First-principles data

## MnPd4Pt [C2/m, no. 12], (001)-plane biaxial strain: +2%
r2SCAN results
N(E) within ~0.4 eV of E_F: 0.983 states/eV per atom
maximum local spin moment: 4.161 Bohr magnetons

## ZrCoGe [Pnma], -0.5% biaxial strain in the (001) plane
r2SCAN+SOC results
N(E) within ~0.4 eV of E_F: 0.666 states/eV per atom

## Y9In3O2 [P-3m1], +3.6% shear strain between [11-20] and [1-100]
optB88-vdW results
N(E) within ~0.4 eV of E_F: 0.801 states/eV per atom

## Y2Ni8SiGe [Immm, no. 71]
r2SCAN results
N(E) within ~0.4 eV of E_F: 0.621 states/eV per atom

## Hf2Nb2WC5 [R3m, no. 160], R3m ordered phase, 20% dissimilar pairs
r2SCAN results
N(E) within ~0.4 eV of E_F: 0.274 states/eV per atom

## Pd2AuGa [P4_2/mmc, no. 131]
r2SCAN results
N(E) within ~0.4 eV of E_F: 0.304 states/eV per atom

## B2Al5As4Bi3 [R3m, no. 160], under 1 GPa
SCAN+rVV10 results
N(E) within ~0.4 eV of E_F: 0.123 states/eV per atom

## Sc3Sb2Te [C2/m, no. 12], C2/m-ordered
PBEsol results
remark: doubtful: it relaxed to a cell whose proportions differ from the given one's by over 8%
N(E) within ~0.4 eV of E_F: 0.433 states/eV per atom
relative energy E_rel (reference: Immm ordering): 0.439 meV/atom

## Ta3AgAu2Zn6 [Cmmm]
optB86b-vdW results
N(E) within ~0.4 eV of E_F: 0.377 states/eV per atom

## TiRhCoIn [I-4m2, no. 119]
OFR2 results
N(E) within ~0.4 eV of E_F: 0.423 states/eV per atom
maximum local spin moment: 1.233 Bohr magnetons

## CoPd4 [I4/m], spins alternating (101) planes
r2SCAN results
N(E) within ~0.4 eV of E_F: 1.462 states/eV per atom
maximum local spin moment: 2.312 Bohr magnetons

## Ca5Li2 [C2/c, no. 15]
N12 results
N(E) within ~0.4 eV of E_F: 1.084 states/eV per atom

## Y3Cu4Ge4 [Immm, no. 71], +1.5% axial strain in the [001] direction
PBEsol results
remark: doubtful: the average over energy may be far from the value at the Fermi level itself, and can even change the other way
N(E) within ~0.4 eV of E_F: 0.234 states/eV per atom

## W2Ta2S5Te3 [P3m1, no. 156]
LDA (VWN) results
N(E) within ~0.4 eV of E_F: 0.469 states/eV per atom

## Ba2SrCu3As3 [R32, no. 155], uniaxial strain ∥ [11-20]: +1%, transverse dimensions constant
r2SCAN results
N(E) within ~0.4 eV of E_F: 0.212 states/eV per atom
strain energy per atom: 0.902 meV/atom
σ (uniaxial, tension positive): 1.232 GPa

## C14H8AuSb6O2 [P-1], at 3 GPa
HSE06+D3(BJ) results
N(E) within ~0.4 eV of E_F: 0.075 states/eV per atom

## Hf5Al4 [P63/mcm]
HSEsol results
N(E) within ~0.4 eV of E_F: 0.598 states/eV per atom

## Pt3In7 [Im-3m, no. 229]
OFR2 results
remark: doubtful
N(E) within ~0.4 eV of E_F: 0.287 states/eV per atom

## BaMnNiAs2 [I-4m2, no. 119], up-up-down magnetic order
PBEsol results
N(E) within ~0.4 eV of E_F: 0.779 states/eV per atom
spin polarisation of the electronic states near the Fermi level: 6.09 %
maximum local spin moment: 2.710 Bohr magnetons

## Nb2AlGa [Fdd2]
r2SCAN results
N(E) within ~0.4 eV of E_F: 0.332 states/eV per atom

## Ga3B3N4P2 [P3m1, no. 156]
LDA results
N(E) within ~0.4 eV of E_F: 0.098 states/eV per atom

## TaNb11 [Immm, no. 71]
PBEsol results
N(E) within ~0.4 eV of E_F: 1.410 states/eV per atom

## Ta3O8 [Pmma, no. 51]
HSE06 results
N(E) within ~0.4 eV of E_F: 0.316 states/eV per atom

## PuRuB4 [Cmmm, no. 65]
PBEsol+SOC results
remark: not the ground state
N(E) within ~0.4 eV of E_F: 0.846 states/eV per atom
maximum local spin moment: 3.921 Bohr magnetons
maximum magnitude of the site-projected orbital moment: 2.091 Bohr magnetons

## TaW2 [P6_3/mmc, no. 194]
LDA results
N(E) within ~0.4 eV of E_F: 0.819 states/eV per atom

## Sc7Pd2Te2 [Imm2, no. 44]
optB88-vdW results
N(E) within ~0.4 eV of E_F: 1.015 states/eV per atom

## ordered Zr0.375Ti0.625Si [Pm, no. 6]
r2SCAN results
N(E) within ~0.4 eV of E_F: 0.351 states/eV per atom

## Ca7Bi3O2 [I4/mmm]
PBEsol results
N(E) within ~0.4 eV of E_F: 0.427 states/eV per atom

## Sn7Si2C3 [P3m1], at 6 GPa
HSE06 results
N(E) within ~0.4 eV of E_F: 0.316 states/eV per atom

## Zr4NiGa [P4/mcc], at 6 GPa
r2SCAN results
N(E) within ~0.4 eV of E_F: 1.095 states/eV per atom

## ordered Ta1.5Nb0.5Mo [I4/mmm, no. 139], I4/mmm ordered phase, 67% dissimilar pairs
PBEsol results
N(E) within ~0.4 eV of E_F: 0.975 states/eV per atom
relative energy E_rel (reference: P4/mmm ordering): 8.420 meV/atom

## LaSc3Co4Ge2Si2 [I4mm, no. 107]
HSE06 results
N(E) within ~0.4 eV of E_F: 0.309 states/eV per atom